When Sc6HgAlC2 in P4/mmm is calculated with PET-OMat-S (machine-learned potential), the mean atomic volume is 19 Å^3/atom.
We ran Stillinger-Weber (force field) on ordered Cd0.5Zn0.5Se in P3m1, trigonal and found that its mean atomic volume is 25 Å^3/atom.
We ran PET-OMAD-S+D3(BJ) (machine-learned potential) on ordered MoS0.25Se1.75 in Cm, monoclinic (pressurized to 3 GPa) and found that its mean atomic volume is 18 Å^3/atom.
When ordered Ge0.5Si0.5O2 in F-43m, cubic is calculated with DFT-PBEsol, the mean atomic volume is 19 Å^3/atom.